Calculated properties

We ran r2SCAN+rVV10 on rutile TiO2 with 2 Sn for Ti in 8 formula units (one quasi-random cell, stress-free) (remark: not checked against measurements) and found that its E$_{form}$ from 0.75 rutile-type TiO$_{2}$ + 0.25 rutile-type SnO$_{2}$ is 70.1 meV per formula unit.